DFT results

At the GGA-PBEsol level, the band of the antisymmetric Si-C stretch of CH3 bonded to Si (mixed with the skeletal bend at Si bonded to two C, Cl and O; rock of CH3 bonded to Si; one mode per cell) at the reacting site after the step O-H* + SiMe3Cl → O-SiMe2Cl* + CH4 on Q³ α-cristobalite SiO2(101) surface (4.9 SiOH nm⁻²) (supercell cross-section 1.6 nm²) (remark: not checked against measurements; the product may have lower forms; rough, from few k-points) shows a per-cell infrared absorption intensity summed over x and y in the surface plane of 110 km/mol.

At the GGA-PBEsol level, the band of the symmetric B-H stretch of BH2 bonded to Ge and Si (one mode per cell) at the reacting site after the step B2H6(g) → BH3* + BH3(g) (at the two atoms of one dimer (bare Si and bare Ge)) on Si(001)-2×1 with adsorbed H on all spectator sites (supercell cross-section 2.4 nm²) (remark: not checked against measurements; the product may have lower forms) shows an IR intensity per cell with the field normal to the surface of 16 km/mol.